Simulation summary

At the GW (G0W0 from PBE) level, Ge4S2TeSe [Pm] (1 + 1 superlattice) shows a calculated bandgap energy of 1.13 eV.